Calculated properties

formula & symmetry & system & theory & result \\
\hline
TaWS2Se2 & Cm & ultrathin sheet, 3L & r²SCAN+D3(BJ) & mean distance to the nearest neighbour 2.462 Å; height between the outermost atoms 15.75 Å; mean spacing of the layers 6.257 Å \\
PtSi2 (100) & Pnnm & 11.3 Å thick film & r²SCAN & mean distance to the nearest neighbour 2.372 Å; distance between the film's outermost nuclei 10.20 Å; shortest distance between two atoms 2.349 Å \\
SrCu3 & - & (11-20) film, about 10 Å thick, with Au for the outermost Cu & PBEsol & mean distance to the nearest neighbour 2.616 Å; height between the outermost atoms 8.907 Å; distance from a replaced site to the nearest atom of the rest of the film 2.547 Å \\
Cd3STe2 & P3m1 & (11-20) surface, 4.4 Å film & HSE06 & mean distance to the nearest neighbour 2.615 Å; distance between the film's outermost nuclei 3.005 Å; shortest distance between two atoms 2.464 Å \\
RhPt2 (001) & I41/amd & 17.4 Å thick film & r²SCAN & mean distance to the nearest neighbour 2.723 Å; distance between the film's outermost nuclei 15.49 Å; shortest distance between two atoms 2.710 Å \\
TaRh & P4/mmm & (101) surface, 18.2 Å film & r²SCAN & mean distance to the nearest neighbour 2.701 Å; distance between the film's outermost nuclei 16.15 Å; shortest distance between two atoms 2.627 Å \\
Ti3Fe2Pd & - & (110) film, about 8 Å thick (on the ordered crystal's own axes), with Co for the outermost Fe & PBEsol & mean distance to the nearest neighbour 2.470 Å; height between the outermost atoms 6.383 Å; distance from a replaced site to the nearest atom of the rest of the film 2.366 Å \\
TiFeSi (010) & Pnma & 7.7 Å thick film & PBEsol & mean distance to the nearest neighbour 2.324 Å; distance between the film's outermost nuclei 6.133 Å; shortest distance between two atoms 2.244 Å \\